V12Cu3Ga5N4 in R3, No. 146 was studied in DFT (r2SCAN), where its average volume per atom equals 11.5 Å^3/atom.